[r²SCAN+rVV10] InP(001)-(2×2):H, reaction P2(g) → P2* (adsorption of a growth species), one H on each dimer, 1.39 nm² cell: shortest bond from the adsorbed P to the surface's In = 2.74 Å, shortest bond from the adsorbed P to the surface's P = 2.23 Å